Simulation summary

According to r²SCAN on HSE06 geometries, a Be dopant on an Al site neighboring a C dopant on a N site in wurtzite AlN in P6₃mc (charge -1, spin 1/2, about C3v symmetry, nucleus: Al with 4 N at 1.88 to 1.90 Å, 4.32 Å from the atom with the most spin, mean of 6 alike) has a quadrupole coupling constant CQ(²⁷Al) of 2.15 MHz and a spin-up minus spin-down electron count in the atom's Voronoi cell of 0.002 electrons.

At the HSE06 level, a Ge dopant on an Al site neighboring a N dopant on an O site in sapphire (Al₂O₃) (charge -1, spin 1/2, about C1 symmetry, nucleus: Al with 6 O at 1.84 to 2.00 Å, 3.42 Å from the atom with the most spin) (remark: this charge is never the stable one) shows a quadrupole coupling constant CQ(²⁷Al) of -4.39 MHz, a ηQ of 0.40, a spin-up minus spin-down electron count in the atom's Voronoi cell of 0.004 electrons, an atomic s spin population ρs (PAW sphere) of 0.001 electrons, a p-orbital spin population in the atom's PAW sphere of 0.002 electrons and a Nd↑ − Nd↓ in the atom's PAW sphere of 0.001 electrons.